Formula & Symmetry & System & Functional & Remark & Formation enthalpy [eV] \\
\hline
Sn4BiTe5 & R-3m & neutral Sn vacancy (site 1 of 2), 30-atom cell, from the pure elements & vdW-DF-cx & doubtful: it includes the strain energy of another functional's geometry & -0.09 \\